ordered EuMg0.5Zn0.5Al3 (C222) by DFT-PBEsol → mixing energy relative to EuMgAl3 and EuZnAl3 in the I-4m2 structure 4.065 meV atom⁻¹, ν_H 0.226, longitudinal sound speed in the polycrystalline material 5.054 km s⁻¹, transverse wave speed c_T in a polycrystalline solid 3.006 km s⁻¹, Debye characteristic temperature from elastic data 360.7 K